NbCu3 [#225] by SCAN → density of states within about 0.2 eV of the Fermi level 0.357 states/eV per atom, mean Fermi velocity 4.316 10⁵ m/s
Mn4FeGa [#12] by optPBE-vdW (remark: doubtful) → density of states within about 0.2 eV of the Fermi level 0.951 states/eV per atom, spin polarisation near the Fermi level -7.75 %, largest spin moment on one atom 1.938 μB
ZnAuSb [#186] by PBEsol+D3(BJ) → density of states within about 0.2 eV of the Fermi level 0.387 states/eV per atom
Ta3W3Mo2 [Immm], +2.4% uniaxial strain along [001] by PBEsol → density of states within about 0.2 eV of the Fermi level 0.483 states/eV per atom, energy relative to the unstrained cell 8.578 meV/atom, uniaxial stress, positive in tension 6.918 GPa